Simulation summary

loss of one Cl atom from adsorbed MoCl4 to the Mo(110) surface, leaving MoCl3* and Cl*, at an oxygen precoverage of 6.2 atoms per nm², A = 1.12 nm² by harmonic transition-state theory on r²SCAN+rVV10//rev-vdW-DF2 (remark: the same calculation in rev-vdW-DF2 missed its lab check on clean surfaces' barriers; the layer rearranges into a higher form than its reference, and a lower one may exist; it may split as it lands; may be too fast, as any rise to the separated fragments isn't counted) => log10 k_f(200 °C) in s⁻¹ 8.5, log10 k_f(300 °C) in s⁻¹ 9.2, log10 k_f(400 °C) in s⁻¹ 9.8